Calculated properties

DD-RSH-CAM gives cobalt at the aluminum position in Al8SbAs7 (#216) (an ordered alloy, on the 16e site with 3 As + 1 Sb neighbours at a mean 2.49 Å) (remark: may be too deep; less sure for a partly filled d or f shell; a less sure level; this method missed its lab check) an acceptor level (0/−1) above E_v of 0.49 eV and an acceptor level (0/−1) below E_c of 1.29 eV.
HSE06+D3(BJ)//r2SCAN+rVV10 gives Re2 cluster on freestanding monolayer MoS2 with one in 16 top S atoms missing (lowest form found, unreacted with the surface) (remark: the same calculation in r2SCAN+rVV10 missed its lab check; rests on an intact structure that is metastable against reacting with the surface; the flat form isn't level) a binding energy per atom relative to free atoms (positive = bound) of 4.37 eV.
DFT-PBEsol gives the band of the torsion of CH3 bonded to three Mo (one mode per cell) at the reacting site after the step NMe2* → NMe* + CH3* (earlier: NMe2 is adsorbed alone) on bare molybdenum (110) substrate (1.1 nm² cell) (remark: such values missed their lab check in r2SCAN+rVV10; the product may have lower forms) a band position (harmonic approximation) of 467 1/cm.
PBEsol + non-self-consistent spin-orbit coupling on rescaled r2SCAN geometries predicts that a free-standing (110) slab, 5.08 nm thick, of IrAl (#221) (24 atomic layers, 300 K, current along [001]) (remark: not checked against measurements) has a ballistic-limit G/W of 23.5 G₀/nm, a ballistic conductance per unit area of 0.358 ×10¹⁵ S/m², a Sharvin conductance per unit area relative to the bulk value of 1.10 and a fraction of bulk conductivity at the same constant scattering time of 0.877.
DFT (r2SCAN) gives W substitution for Ru at the coincidence-lattice interface between RuAl(110) and O-terminated α-quartz SiO2(0001) (one solute atom per 1.26 nm², matched at 10:6 surface cells, rotated by 0°, SiO2 strained by 1.1% and -1%) (remark: not checked against measurements; an idealized interface, with no sites tried inside the SiO2; the partner has distorted; may not be fully relaxed; the host has moments that may be an artifact; the interface was relaxed in a higher electronic state) a segregation energy at the most stable site, relative to a substitutional site in bulk RuAl (negative = favorable segregation) of -2.56 eV.
r2SCAN+rVV10//rev-vdW-DF2 gives the reaction Al(CH3)3* → Al(CH3)2* + CH3* on Al-terminated RuAl(100) precovered with 1.9 chd per nm² (1.61 nm² cell, chd: 1,3-cyclohexadiene) (remark: this method puts whole depositions too far uphill; the program warned about an electronic state) an energy change of the surface reaction, each species adsorbed on its own of 0.28 eV.
r2SCAN+rVV10 predicts that the band of the bend of CH bonded to two C and Ru (mixed with the C-C stretch of CH bonded to two C and Ru; the highest in wavenumber of 6 such; 2 modes per cell) at the reacting site after the step RuCp2 → Ru(C5H5)* + C5H5* on bare rhodium (111) substrate (1.0 nm² cell) (remark: not checked against measurements; the product may have lower forms) has an IR band intensity per simulation cell (electric field along the surface normal) of 0.0 km/mol.
transition-state theory on r2SCAN+rVV10 gives the reaction N-SiBr3* + NH3 → N-SiBr2(NH2)* + HBr (co-reactant's ligand exchange; following N-H* + SiBr4 → N-SiBr3* + HBr; the grafted Si is bonded to one NH of the surface) on β-Si3N4(0001) with NH2 at 6.0 × 10¹⁴ cm⁻² and NH at 6.0 × 10¹⁴ cm⁻² (1.50 nm² cell) (remark: this method missed its lab check on barriers; the products lie above the transition state) a decadic logarithm of the rate of passage over the barrier (s⁻¹ per empty site) starting from gas at 1 Torr and 100 °C of -0.9, a decadic logarithm of the rate of passage over the barrier (s⁻¹ per empty site) starting from gas at 1 Torr and 200 °C of -0.2, a decadic logarithm of the rate of passage over the barrier (s⁻¹ per empty site) starting from gas at 1 Torr and 300 °C of 0.2, a decadic logarithm of the rate of passage over the barrier (s⁻¹ per empty site) starting from gas at 1 Torr and 400 °C of 0.6, a log10(k/s⁻¹) from the adsorbed state at 100 °C of 6.3 and a log10(k/s⁻¹) from the adsorbed state at 200 °C of 7.9.